DFT results

According to r²SCAN, PdKRbBr4 (Pmmm) (strained +3.38% in shear between [001] and [100]) (remark: without LO-TO splitting) has a highest optical phonon frequency at Γ of 245 cm^-1.